DFT results

Ga2AlP3 (P-4m2), neutral Ga vacancy (site 2 of 3), 48-atom cell, from the pure elements by DFT-r2SCAN → formation energy 4.90 eV
Co2Pd2Ni3 (100) surface (Imm2), slab thickness = 6.4 Å by DFT-PBEsol → magnetic moment 0.96 μB/atom
Ta6Ru5Rh, (100) film, about 12 Å thick ({110} on the underlying tetragonal axes) by HSE03 → calculated band gap 0.00 eV
La2AgAu3Sn4 (P-4m2), neutral Ag-on-Sn antisite defect (site 2 of 3), 30-atom supercell, elemental reference states by DFT-HSE06 (remark: doubtful: it includes the strain energy of another functional's geometry) → formation energy 0.17 eV
TiSnS4 (P3m1), neutral S-on-Sn antisite defect (site 2 of 2), 36-atom supercell, elemental reference states by HSE06+D3(BJ) (remark: doubtful: it includes the strain energy of another functional's geometry) → formation energy 3.36 eV
HfPt4S4Se6 (Cm) by rVV10 → calculated band gap 0.20 eV
Pt2CuAl (P4/mmm), substitutional Si impurity at the Al site, Si doping level: 25% by SCAN → density of states within about 0.4 eV of the Fermi level 0.219 states/eV per atom
Ni4Cu5 (101) surface (I4/mmm), slab thickness = 9.5 Å by DFT-PBEsol → magnetic moment 0.12 μB/atom
SrZn (Pnma) by optB88-vdW (remark: doubtful: it includes the strain energy of another functional's geometry) → formation energy -0.27 eV/atom
Mg4Pt5Al (P4/mmm), neutral Mg-on-Al antisite defect, periodic cell with 40 atoms by DFT-PBEsol → density of states within about 0.4 eV of the Fermi level 0.241 states/eV per atom
Ba5LaO6 (C2/m), neutral He at an interstitial site, 36-atom supercell, elemental reference states by DFT-HSE06 (remark: doubtful: it includes the strain energy of another functional's geometry) → formation energy 1.02 eV
α-UO3 (10-10) surface (P-3m1), slab thickness = 16.3 Å by N12-SX → ionization potential 8.34 eV